Simulation summary

With hybrid DFT (HSE06), we obtain for Sn4CuCo3Ag2Ni6 (Cm) a net spin moment of 0.38 μB/atom.
Calculations on a sheet of Mo4ReS9Te (Cm) (1 layer) with HSE06+D3(BJ) yield a net spin moment of 0.04 μB/atom.